DFT results

La3NiRh2InSn2 (space group Amm2) | DFT-r2SCAN | elastic constant (C11) 149 GPa | elastic constant (C12) 71.3 GPa | elastic constant (C13) 71.1 GPa | elastic constant (C22) 127 GPa | elastic constant (C23) 69.5 GPa | elastic constant (C33) 128 GPa
C14H12BrF3O2 (space group P21) | r²SCAN+rVV10 | calculated band gap 4.2 eV